Simulation summary

| crystal | space group | case | functional | result |
|---|---|---|---|---|
| LiBa2O6I | Fm-3m, no. 225 | - | GGA-PBEsol | min. optical phonon freq. at Γ (imag. as negative) 115.1 cm-1 |
| ordered LiSe0.75S0.25 | P3m1, no. 156 | shear strain of +3.6% between the [0001] and [11-20] directions | r²SCAN | min. optical phonon freq. at Γ (imag. as negative) 11.41 cm-1 |
| WRh2 | Cmcm, no. 63 | - | GGA-PBEsol | min. optical phonon freq. at Γ (imag. as negative) 139.4 cm-1; λe-ph 0.439; mean free path le of conduction electrons at 300 K 4.814 nm |
| KNaLi2Se2 | P4mm, no. 99 | - | PET-MAD-S 1.6 (machine-learned potential) | min. optical phonon freq. at Γ (imag. as negative) 85.82 cm-1 |
| CsClF6 | R-3, no. 148 | biaxially strained by +0.8% in the (0001) plane | r²SCAN+D3(BJ)-ATM | min. optical phonon freq. at Γ (imag. as negative) 65.53 cm-1; average electronic part of the relative permittivity 2.428; polarization-averaged long-wavelength refractive index 1.558; optical birefringence (extraordinary minus ordinary) 0.018 |
| CsTl2InCl6 | R3, no. 146 | - | LDA | min. optical phonon freq. at Γ (imag. as negative) 32.18 cm-1 |
| Ca4PCl5 | C2/m, no. 12 | - | GGA-PBEsol | min. optical phonon freq. at Γ (imag. as negative) 56.54 cm-1; average electronic part of the relative permittivity 3.649; polarization-averaged long-wavelength refractive index 1.910 |
| AgLa2Y | P4/mmm, no. 123 | - | PET-OMAD-S (machine-learned potential) | min. optical phonon freq. at Γ (imag. as negative) -39.14 cm-1 |